| Compound | Symmetry | Case | Functional | Result |
|---|---|---|---|---|
| Nd3Sc2Ge3 (neodymium scandium germanide) | P63/mcm | - | DFT (PBEsol) | incompressibility 68 GPa |
| MgBeS2 (magnesium beryllium sulfide) | I-42d | wavelength: 248, thickness: 2000, diameter: 50, bias: 3, gap: HSE06, bands: semilocal | AMSET (on r²SCAN's bands) | μ_e in the photodiode 153.3 cm2/V·s; hole mobility in the photodiode 25.3 cm2/V·s |